Calculated properties

crystal & case & functional & remark & Ti-O bond length (min) [angstrom] & Ti-O bond length (max) [angstrom] & r(Ti_surf–Br_ads) [angstrom] \\
\hline
chlorinated rutile TiO2(110), with 2.6 terminal Cl and 2.6 bridging Cl per nm² & surface Ti atom (bonded to 5 O, and to Br of the adsorbate; 2.4 Å below the adsorbate-free surface's top heavy atom) beside reacted HBr (split into Br (on Ti) and H (on O)), coverage 0.87 per nm² & r²SCAN+rVV10 & other products may be lower & 1.93 & 2.08 & 2.46 \\